{"compound": "gaseous GeH2(tBu)", "system": "name: (tert-butyl)dihydridogermanium", "method": "ωB97M-V//ωB97X-D3(BJ)", "Ge 4p weight in the excess-electron MO of the relaxed anion [%]": 66, "Ge 4s weight in the excess-electron MO of the relaxed anion [%]": 16, "H 1s weight in the excess-electron MO of the relaxed anion [%]": 8, "C 2p weight in the excess-electron MO of the relaxed anion [%]": 8, "excess-electron orbital RMS radius (optimised anion) [Å]": 1.9}
{"compound": "gaseous GeEt3", "system": "name: triethylgermanium", "method": "ωB97M-V//ωB97X-D3(BJ)", "Ge 4p weight in the excess-electron MO of the relaxed anion [%]": 57, "Ge 4s weight in the excess-electron MO of the relaxed anion [%]": 18, "C 2p weight in the excess-electron MO of the relaxed anion [%]": 12, "H 1s weight in the excess-electron MO of the relaxed anion [%]": 8, "excess-electron orbital RMS radius (optimised anion) [Å]": 2.0}
{"compound": "gaseous GeEt2Cl2", "system": "name: dichlorodiethylgermane", "method": "ωB97M-V//ωB97X-D3(BJ)", "Ge 4p weight in the excess-electron MO of the relaxed anion [%]": 37, "Cl 3p weight in the excess-electron MO of the relaxed anion [%]": 28, "Ge 4s weight in the excess-electron MO of the relaxed anion [%]": 20, "C 2p weight in the excess-electron MO of the relaxed anion [%]": 8, "excess-electron orbital RMS radius (optimised anion) [Å]": 2.1}
{"compound": "gaseous GeMe(NH2)", "system": "name: amido(methyl)germanium", "method": "ωB97M-V//ωB97X-D3(BJ)", "remark": "more diffuse functions might bind the anion more; the ion is at best metastable", "Ge 4p weight in the excess-electron MO of the relaxed anion [%]": 86, "N 2p weight in the excess-electron MO of the relaxed anion [%]": 6, "weight of the relaxed anion's excess-electron orbital outside the span of the occupied free-atom shells [%]": 4, "excess-electron orbital RMS radius (optimised anion) [Å]": 2.2}